Compound & System & Functional & Remark & Base-10 logarithm of the Arrhenius A factor for reaction from the adsorbed precursor state in s⁻¹ at 250 °C & log10 of the surface reaction rate constant relative to the adsorbed state, k in s⁻¹, T = 250 °C \\
\hline
bare W(110) & reaction Hf(NMe2)4 → Hf(NMe2)3* + NMe2* (Hf(NMe2)4 = tetrakis(dimethylamido)hafnium) at a full inhibitor layer of butyltrihydroxysilane (bound by Si(nBu)(OH)3 → SiC4H11O3* + ½ H2; 5.4 per nm²), less one molecule per cell,, 1.48 nm² cell, gas at 10 Pa & transition-state theory on r²SCAN+rVV10 & not checked against measurements; from a constrained structure, not a true saddle; the inhibitors move aside, over an unknown barrier; the reference layer relaxed to a lower form; with estimated vibrations & 8.2 & -40.8 \\
clean copper (111) surface & reaction AlEt3 → AlEt2* + Et* (AlEt3 = triethylaluminium) at a full inhibitor layer of aniline (bound by aniline → C6H6N* + ½ H2; 5.4 per nm²), less one molecule per cell,, 1.48 nm² cell, gas at 10 Pa & transition-state theory on r²SCAN+rVV10 & not checked against measurements; from a constrained structure, not a true saddle; with estimated vibrations & 11.7 & -16.9 \\
bare TiN(100) surface & reaction [C6H6N]* + SiH3(NSi2H6) → NSi2H6* + [C6H6N]SiH3 at a full inhibitor layer of aniline (bound by aniline → C6H6N* + ½ H2; 4.5 per nm²), 1.78 nm² cell, gas at 10 Pa & transition-state theory on r²SCAN+rVV10 & not checked against measurements; a higher saddle may lie on the way; from a constrained structure, not a true saddle; its electronic state is in doubt; other bonds change too; the top may be a constrained point on the way into the layer; with estimated vibrations & 8.5 & -18.3 \\